Calculated properties

optB88-vdW run on CaNiGeSi2 (#107) finished: volume = 17.1 Å³ per atom
DFT (PBEsol) run on Sn2Te2SeS (Pm) finished: lowest optical phonon at the zone centre (negative if imaginary) = 43.04 cm⁻¹, electron-phonon coupling constant λ = 0.820, electrons' mean free path at 300 K = 3.108 nm